Calculated properties

Crystal & Symmetry & Method & Volume [Å³ per atom] \\
\hline
intermetallic Hf$_{2}$Zn & I4/mmm & DFT-PBEsol & 19.1 \\
barium platinum tin germanide BaPtSnGe$_{2}$ & I4mm & DFT (LDA) & 22.4 \\